With DFT (r2SCAN), we obtain for tetragonal MnSi2 in I4/mmm, no. 139 a theoretical band gap of 0.00 eV.
Calculations on Rb2Sn3O7 in Pnma with DFT (r2SCAN) yield a compression modulus of 94 GPa.
With DD-RSH-CAM with spin-orbit coupling, we obtain for orthorhombic Pb2Pa2O7 in Cmmm, no. 65 a theoretical band gap of 3.71 eV.
With r2SCAN+DMFT at 600 K with J = 1 eV and a fixed double counting, paramagnetic, we obtain for C14 TiMn2 (j: 1.0, double counting: fixed, kelvin: 600) a DMFT gap in the paramagnetic phase of 0.0 eV, a DMFT long-time local moment along one axis in the paramagnetic state, maximum over sites of 1.58 Bohr magnetons and a maximum DMFT instantaneous local moment √⟨m_z²⟩ of 2.68 Bohr magnetons.
With DFT (r2SCAN), we obtain for the (001) surface of Sc2BiO in P4/nmm a r2SCAN E_ads(H2O, molecular) of -0.77 eV.
With HSEsol, we obtain for monoclinic Pb7Ga16SnTe16Se16 in C2, no. 5 a cell volume per atom of 28.8 Å3/atom.
Calculations on monoclinic Ca8Mn8ZrSi7O32 in Cm, no. 8 with hybrid DFT (HSE06) yield a total magnetic moment per atom of 0.00 μB/atom.
With r2SCAN+rVV10, we obtain for orthorhombic ZnAlON in Pmn2_1, no. 31 a density of 4.65 g/cm^3, a formation energy with respect to competing phases of 1 meV atom⁻¹ and an E_coh of 5.00 eV atom⁻¹.
Calculations on a (011)-oriented surface of orthorhombic Ta5Ga2Sn in Fmmm, no. 69 (slab: large) with RPBE yield a ΔE_H (RPBE) of -1.069 eV.
Calculations on orthorhombic CuSbSe in Pnma, no. 62 with hybrid DFT (HSE06) yield a theoretical minimum vertical gap between the valence and conduction bands of 0.59 eV and a theoretical band-gap energy (incl. SOC) of 0.32 eV.
Calculations on triclinic V25O32 in P1, no. 1 with r2SCAN+U yield a cell volume per atom of 10.4 Å3/atom.
Calculations on monoclinic RbCuPdS5 in P2_1/m, no. 11 with DD-r2SCANH with spin-orbit coupling yield a theoretical band gap of 2.07 eV.
Calculations on a germanium dopant on a silicon site (Ge_Si) in sinoite (Si2ON2) with r2SCAN, against HSE06's band edges yield a donor level below the CBM of 6.25 eV, an acceptor level position above E_v of 5.27 eV and a min(E_T − E_V, E_C − E_T) for the deepest defect level of 1.33 eV.
Calculations on tetragonal Fe7Ni5 in P4/mmm, no. 123 with DFT (r2SCAN) yield a G of 57 GPa and a Young's modulus of 156 GPa.
With hybrid DFT (HSE06), we obtain for Sr4GeN4 in C2/c a theoretical minimum vertical gap between the valence and conduction bands of 2.09 eV and a theoretical band-gap energy (incl. SOC) of 1.99 eV.
With DFT (r2SCAN), we obtain for tetragonal Ti3Re2Ni in P4/mmm, no. 123 a theoretical band gap of 0.00 eV.